DFT (PBEsol) run on amorphous SiO₂ slab bearing 4.1 OH per square nanometer of surface, band of the O-H stretch of OH bonded to Si (one mode per cell) at the reacting site after the step O-H* + O-Ru(EtCp)* → (O)2Ru* + EtCpH (earlier: Ru(EtCp)(dmpd) binds at O-H and loses dmpd as Hdmpd; dmpd = 2,4-dimethylpentadienyl), 1.5 nm² cell (remark: not checked against measurements; one small patch, and a learned potential made the glass; the product may have lower forms) finished: infrared intensity (per cell, field normal to the surface) = 2.1 km/mol
r²SCAN+rVV10 run on (0001)-oriented β-Si₃N₄ with 6.0 NH₂ and 6.0 NH surface species per nm², band of the free N-H stretch of hydrogen-bonded NH2 bonded to Si (one mode per cell) at the reacting site after the step N-HfCl2(NH2)* + NH3 → N-HfCl(NH2)2* + HCl (earlier: HfCl4 binds at N-H and loses Cl as HCl, then NH3 replaces the grafted group's Cl with NH2, releasing HCl), 1.5 nm² cell (remark: not checked against measurements; the product may have lower forms) finished: infrared intensity (per cell, field normal to the surface) = 1.0 km/mol
DFT (PBEsol) run on H-passivated Si(001)-2×1, band of the Si-B stretch of BH2 bonded to two Si (mixed with the wag of BH2 bonded to two Si; the higher in wavenumber of 2 such; one mode per cell) at the reacting site after the step BH3(g) + H* → BH2* + H2(g) (at a surface Si atom), 2.4 nm² cell (remark: not checked against measurements; other bonds also changed, which the equation doesn't show; the product may have lower forms; rough, from few k-points) finished: infrared intensity (per cell, summed over both in-plane directions) = 72 km/mol
r²SCAN+rVV10 run on 4H-SiC(0001) with each surface Si atom singly terminated by hydrogen, band of the antisymmetric C-H stretch of CH3 bonded to N (the 2nd highest in wavenumber of 3 such; 3 modes per cell) at the reacting site after the step Si-H* + Hf(NMe2)4 → Si-Hf(NMe2)3* + HNMe2, 1.0 nm² cell (remark: not checked against measurements; the product may have lower forms) finished: infrared intensity (per cell, field normal to the surface) = 5.3 km/mol
r²SCAN+rVV10 run on zincblende ZnS(110) surface with one H₂S adsorbed per surface Zn atom and 1/3 of the molecules dissociated to SH + H, band of the S-H stretch of weakly hydrogen-bonded SH bonded to three Zn (one mode per cell) at the reacting site after the step S-H* + HfCl4 → S-HfCl3* + HCl, 1.2 nm² cell (remark: not checked against measurements; the product may have lower forms) finished: infrared intensity (per cell, field normal to the surface) = 24 km/mol
r²SCAN+rVV10 run on amorphous InGaZnO₄ slab bearing 6.9 OH per square nanometer of surface, band of the Ga-O stretch of O bonded to Ga, In and Zn (mixed with the Zn-O stretch of O bonded to two Ga and two Zn; one mode per cell) at the reacting site before the step O-H* + O-ZnEt* → (O)2Zn* + C2H6 (earlier: ZnEt2 binds at O-H and loses Et as C2H6), 1.2 nm² cell (remark: not checked against measurements; one small patch, and a learned potential made the glass; less sure, as it couples to atoms that were held) finished: infrared intensity (per cell, field normal to the surface) = 16 km/mol
DFT (PBEsol) run on clean monoclinic HfO₂(1̄11) surface, band of the symmetric N-C stretch of CH3 bonded to N (one mode per cell) at the reacting site after the step SiMe3(NMe2) → SiMe3* + NMe2*, 1.3 nm² cell (remark: not checked against measurements; the product may have lower forms; rough, from few k-points) finished: infrared intensity (per cell, summed over both in-plane directions) = 25 km/mol
DFT (PBEsol) run on hydroxylated MgO(111), with 13.1 bridging OH per nm², band of the O-H stretch of OH bonded to three Mg (2 modes per cell) at the reacting site after the step O-H* + Hf(NMe2)4 → O-Hf(NMe2)3* + HNMe2, 0.9 nm² cell (remark: not checked against measurements; the product may have lower forms; rough, from few k-points) finished: infrared intensity (per cell, summed over both in-plane directions) = 16 km/mol
DFT (PBEsol) run on bare Mo(110), band of the rock of CH3 bonded to Al and Mo (the higher in wavenumber of 2 such; one mode per cell) at the reacting site after the step AlMe3 → AlMe2* + Me*, 1.1 nm² cell (remark: not checked against measurements; the product may have lower forms) finished: infrared intensity (per cell, field normal to the surface) = 0.4 km/mol
r²SCAN+rVV10 run on pristine Al(111) slab, band of the scissor of CH2 bonded to C and Ru (mixed with the C-C stretch of CH2 bonded to C and Ru; 2 modes per cell) at the reacting site after the step Ru(dmbd)(CO)3 → Ru(dmbd)(CO)2* + CO* (dmbd = 2,3-dimethylbutadiene), 1.1 nm² cell (remark: not checked against measurements; the product may have lower forms) finished: infrared intensity (per cell, field normal to the surface) = 0.9 km/mol
r²SCAN+rVV10 run on surface-hydroxylated α-Al₂O₃(0001) with bridge-bonded OH at an areal density of 15.3 nm⁻², band of the symmetric C-H stretch of CH3 bonded to Si (3 modes per cell) at the reacting site before the step O-SiMe3* + AlMe3 → O-AlMe2* + SiMe4 (earlier: SiMe3(NMe2) binds at O-H and loses NMe2 as HNMe2), 1.4 nm² cell (remark: not checked against measurements) finished: infrared intensity (per cell, field normal to the surface) = 2.7 km/mol
DFT (PBEsol) run on pristine Ru(0001) slab, band of the symmetric Ru-C stretch of CH3 bonded to three Ru (2 modes per cell) at the reacting site before the step AlMe2* → AlMe* + Me* (earlier: AlMe3 monomer dissociates at its bond to Me), 1.0 nm² cell (remark: not checked against measurements; one Me had left the Al atom beforehand, which the equation doesn't show; other bonds also changed, which the equation doesn't show) finished: infrared intensity (per cell, field normal to the surface) = 0.1 km/mol
rev-vdW-DF2 run on pristine Rh(111) slab, band of the antisymmetric Ti-Cl stretch of Cl bonded to Rh and Ti (one mode per cell) at the reacting site before the step TiCl3* → TiCl2* + Cl* (earlier: TiCl4 dissociates at its bond to Cl), 1.0 nm² cell (remark: not checked against measurements) finished: infrared intensity (per cell, field normal to the surface) = 0.0 km/mol
rev-vdW-DF2 run on Ge(100)-(2×1), with one H on each dimer atom, band of the Ge-N stretch of N bonded to two C and Ge (mixed with the motion of the slab's own bonds; the lower in wavenumber of 2 such; one mode per cell) at the reacting site after the step Ge-H* + Hf(NEtMe)4 → Ge-NEtMe* + HfH(NEtMe)3, 1.3 nm² cell (remark: not checked against measurements; the product may have lower forms) finished: infrared intensity (per cell, field normal to the surface) = 2.4 km/mol
rev-vdW-DF2 run on hydroxyl-terminated hexagonal La₂O₃(0001) with a surface OH density of 10.0 nm⁻², band of the O-H stretch of OH bonded to three La (3 modes per cell) at the reacting site after the step O-H* + MoO2Cl2 → O-MoO2Cl* + HCl, 1.2 nm² cell (remark: not checked against measurements; one of several forms of this termination; the product may have lower forms) finished: infrared intensity (per cell, field normal to the surface) = 21 km/mol
DFT (PBEsol) run on NH₂/H-terminated AlN(101̄0) (one NH₂ on each surface Al, one H on each surface N), band of the N-H stretch of weakly hydrogen-bonded NH bonded to three Al (one mode per cell) at the reacting site before the step N-H* + N-Hf(NH2)3* → (N)2Hf(NH2)2* + NH3 (earlier: HfCl4 binds at N-H and loses Cl as HCl, then NH3 replaces the grafted group's Cl with NH2, releasing HCl (three times)), 0.9 nm² cell (remark: not checked against measurements; another conformer than in r2SCAN+rVV10; rough, from few k-points) finished: infrared intensity (per cell, summed over both in-plane directions) = 10 km/mol
r²SCAN+rVV10 run on hydroxylated m-ZrO₂(1̄11) with 4.5 bridging OH/nm², band of the Zr-O stretch of O bonded to Hf and Zr (mixed with the antisymmetric Zr-O stretch of O bonded to Hf and three Zr; the lower in wavenumber of 2 such; one mode per cell) at the reacting site after the step O-H* + O-HfCl3* → (O)2HfCl2* + HCl (earlier: HfCl4 binds at O-H and loses Cl as HCl), 1.3 nm² cell (remark: not checked against measurements; the product may have lower forms; less sure, as it couples to atoms that were held) finished: infrared intensity (per cell, field normal to the surface) = 8.1 km/mol